At the HSE06 hybrid DFT level, an added B atom (bonded to 3 O at 1.35 to 1.36 Å; 4.1 Å into the amorphous SiO2 from the interface) at a Si dangling bond (backed by three O) with B in place of the Si (charge 0; 4.1 Å into the amorphous SiO2 from the interface) in a stack of SiO2/Si(110) interface (remark: one small model of the interface) shows an IAO-derived net atomic charge q(B) in the ground state of 0.73 e.